Simulation summary

InScAu2S4 (P222_1, orthorhombic)
functional: DFT (r2SCAN)
conduction-band effective mass: 1.07 m₀

Co5Ti3 (Cmmm, orthorhombic), under uniaxial strain of -0.5% in the [001] direction
functional: DFT-PBEsol
a: 6.428 Å
length of lattice vector b: 7.634 Å
unit-cell edge length c: 3.842 Å
crystal density: 7.720 g cm⁻³
average nearest-neighbor distance: 2.433 Å
minimum first-shell coordination distance d_min of Co: 2.377 Å

TlLiO (C2/m, monoclinic)
functional: MACE-MPA-0+D3(BJ) (machine-learned potential)
energy per atom referenced to the Pmmn structure: 57.29 meV per atom

Al4RuCr3 (P4/mmm, tetragonal)
functional: PET-OMat-S (machine-learned potential)
V/N: 13.9 Å3/atom

NiMnSi4 (P4/mmm, tetragonal)
functional: SCAN
remark: doubtful: it includes the strain energy of another functional's geometry
heat of formation: -0.22 eV atom⁻¹

Ru2MoNb3 (P4/mmm, tetragonal), under uniaxial strain of +1.5% in the [001] direction
functional: DFT-PBEsol
remark: doubtful: the k-mesh, or the interpolation on it, may be too coarse
density of states within about 0.2 eV of the Fermi energy: 0.801 states/eV per atom

NiFe2Se4 (C2/m), -1.5% biaxial strain in the (001) plane
functional: DFT (r2SCAN)
remark: doubtful
V/N: 17.4 Å3/atom

SnSc3N2 (P6_3/mmc, hexagonal)
functional: r²SCAN+D3(BJ)
heat of formation: -1.77 eV atom⁻¹

Cu2Ag2EuBaGe4 (C222, orthorhombic), under uniaxial strain of +2% in the [001] direction, other dimensions fixed
functional: DFT-PBEsol
magnetization M: 0.68 μ_B/atom

ordered Cd0.25Zn0.75Se0.75Te0.25 (Ima2, orthorhombic)
functional: Stillinger-Weber (force field)
V/N: 25.4 Å3/atom

Ni3Fe2Mn5 (P4/mmm, tetragonal)
functional: WC
density of states within about 0.2 eV of the Fermi energy: 0.891 states/eV per atom
spin polarisation near the Fermi level: 18.37 %
maximum site-projected spin moment: 3.501 Bohr magnetons

digallium tetrabromide (C2/m, monoclinic), pressurized to 1.5 GPa
functional: evGW0@PBEsol
strong optical absorption onset E_onset at 10 μm⁻¹: 4.708 eV
R(589 nm): 11.64 %
index of refraction at 589 nm: 2.036
extinction coefficient k at 589 nm: 0.000
index of refraction at 193 nm: 2.324
extinction coefficient k at 193 nm: 0.691

Zr3C (P6_322, hexagonal)
functional: DFT (LDA)
remark: doubtful: it includes the strain energy of another functional's geometry
heat of formation: -0.38 eV atom⁻¹

Zn2Au2Pb3P4 (P-3m1, trigonal), shear strain of +1.2% between the [11-20] and [0001] directions
functional: PET-OMat-S (machine-learned potential)
E(ε) − E(0): 0.257 meV per atom
shear stress τ: 0.307 GPa

ordered In0.2Al0.8As0.8Sb0.2 (I-4m2, tetragonal)
functional: vdW-DF3-opt1
V/N: 25.2 Å3/atom

In2YNaBr6 (R3, rhombohedral)
functional: DFT-PBEsol
lowest optical-branch frequency at the BZ center (negative for an imaginary mode): 38.77 cm^-1

Al3In3P2As4 (P3m1, trigonal), (0001)-plane biaxial strain: -0.75%
functional: PBEsol+D3(BJ)
directional harmonic mean hole mass ⟨1/m_h*⟩⁻¹: 0.171 m₀

Mo3ReSSe7 (Pm, monoclinic)
functional: optB88-vdW
remark: doubtful: it includes the strain energy of another functional's geometry
heat of formation: -0.59 eV atom⁻¹

SrSb4O6Br2 (I4/mmm, tetragonal), (001)-plane biaxial strain: -1.5%
functional: HSE06+D3
calculated lowest direct bandgap: 1.734 eV
E(ε) − E(0): 5.241 meV per atom
average in-plane normal stress (+ tensile, − compressive): -3.097 GPa

MnRb3Cl5 (I4/mcm, tetragonal)
functional: hybrid DFT (HSE06)
heat of formation: -1.94 eV atom⁻¹

Ag3K2CsC6 (C2/m, monoclinic)
functional: hybrid DFT (HSE06)
⟨d⟩ from the Cs site to its 8 NNs: 3.337 Å

ordered MnS0.5Te0.5 (Pmc2_1, orthorhombic)
functional: DFT (r2SCAN)
heat of formation: -0.78 eV atom⁻¹

ordered MgS0.125Se0.875 (P3m1, trigonal)
functional: DFT-PBEsol
V/N: 25.7 Å3/atom

BiSc2SbS6 (Cm, monoclinic)
functional: r²SCAN+D3(BJ)
crystal density: 4.417 g cm⁻³
average nearest-neighbor distance: 2.580 Å
a: 18.39 Å
length of lattice vector b: 3.816 Å
unit-cell edge length c: 6.615 Å
β angle of the conventional unit cell: 96.93 °